DFT results

| crystal | space group | method | remark | result |
|---|---|---|---|---|
| hexagonal GeNb<sub>3</sub>S<sub>6</sub> | No. 193 | HSE06 + SOC | - | thermopower S (undoped, a direction, 300 K) 10 uV/K; thermopower S (undoped, a direction, 600 K) 20 uV/K; thermopower S (undoped, a direction, 900 K) 30 uV/K; intrinsic Seebeck coefficient along the c axis at room temperature 18 uV/K; intrinsic Seebeck coefficient along the c axis at 600 K 43 uV/K; intrinsic Seebeck coefficient along the c axis at 900 K 76 uV/K |
| tetragonal LuBi<sub>2</sub>O<sub>4</sub>I | No. 123 | r2SCAN + SOC | - | thermopower S (undoped, a direction, 900 K) -290 uV/K; intrinsic Seebeck coefficient along the c axis at 900 K -752 uV/K |
| monoclinic indium telluride In<sub>2</sub>Te<sub>3</sub> | No. 9 | r2SCAN + SOC | The undoped crystal's own electrons and holes change the coefficient by 10 μV/K or more up to 10¹⁸ per cm³ at 900 K, and the second set's often at heavier doping and lower temperature too. Those values hang on the gap, and on giving electrons and holes the same relaxation time. r2SCAN usually makes a gap too narrow. HSE06 gives these bands a gap of 1.03 eV | intrinsic Seebeck coefficient along the direction of highest electrical conductivity at 600 K -94 uV/K; intrinsic Seebeck coefficient along the direction of highest electrical conductivity at 900 K -16 uV/K; S (undoped, second-best conducting axis, 600 K) -484 uV/K; S (undoped, second-best conducting axis, 900 K) -293 uV/K; intrinsic thermopower along the third most conductive direction at 600 K -621 uV/K; intrinsic thermopower along the third most conductive direction at 900 K -484 uV/K |
| tetragonal dysprosium silver telluride DyAgTe<sub>2</sub> | No. 113 | HSE06 | - | thermopower S (undoped, a direction, 900 K) 316 uV/K; intrinsic Seebeck coefficient along the c axis at 900 K -226 uV/K |
| tetragonal BaAlGeF | No. 129 | HSE06 + SOC | - | Seebeck coefficient S of the undoped material at room temperature 16 uV/K; Seebeck coefficient S of the undoped material at 600 K 34 uV/K; Seebeck coefficient S of the undoped material at 900 K 39 uV/K |
| Y2ZnS4 | Fd-3m | r2SCAN + SOC | The undoped crystal's own electrons and holes change the coefficient by 10 μV/K or more up to 10¹⁸ per cm³ at 900 K, and the second set's often at heavier doping and lower temperature too. Those values hang on the gap, and on giving electrons and holes the same relaxation time. r2SCAN usually makes a gap too narrow. HSE06 gives these bands a gap of 1.61 eV | Seebeck coefficient S of the undoped material at 600 K -533 uV/K; Seebeck coefficient S of the undoped material at 900 K -354 uV/K |
| Fe2TiSi | Fm-3m | r2SCAN + SOC | The undoped crystal's own electrons and holes change the coefficient by 10 μV/K or more up to 10¹⁸ per cm³ at 600 K and up to 10¹⁹ at 900 K, and the second set's often at heavier doping and lower temperature too. Those values hang on the gap, and on giving electrons and holes the same relaxation time | Seebeck coefficient S of the undoped material at 600 K 316 uV/K; Seebeck coefficient S of the undoped material at 900 K 220 uV/K |
| tetragonal CuGa<sub>3</sub>As<sub>2</sub>Se<sub>2</sub> | No. 115 | r2SCAN + SOC | The undoped crystal's own electrons and holes change the coefficient by 10 μV/K or more up to 10¹⁹ per cm³ at 600 K and up to 10²⁰ at 900 K, and the second set's often at heavier doping and lower temperature too. Those values, of which some even have their sign reversed, hang on the gap, and on giving electrons and holes the same relaxation time. r2SCAN usually makes a gap too narrow. HSE06 gives these bands a gap of 0.91 eV | thermopower S (undoped, a direction, 300 K) -347 uV/K; thermopower S (undoped, a direction, 600 K) -166 uV/K; thermopower S (undoped, a direction, 900 K) -130 uV/K; intrinsic Seebeck coefficient along the c axis at room temperature -390 uV/K; intrinsic Seebeck coefficient along the c axis at 600 K -211 uV/K; intrinsic Seebeck coefficient along the c axis at 900 K -182 uV/K |